Computed values

Within PET-MAD-S 1.6 (machine-learned potential), Mg6S4TeSe [P1] is found to have a volume of 24.9 Å³/atom.
Within MACE-MPA-0 (machine-learned potential), a neutral Zn vacancy defect in rhombohedral Zn2Cr3GaSe8 [No. 166] (28-atom supercell, elemental reference states) (remark: not the ground state) is found to have a formation energy of 1.38 eV.
tetragonal ordered ScBiTe0.75Se0.25 [No. 107] was studied in DFT (PBEsol), where its volume equals 25.9 Å³/atom.
monoclinic WMo2Se6 [No. 8] was studied in r²SCAN+D3(BJ), where its mean spacing of the layers equals 6.502 Å.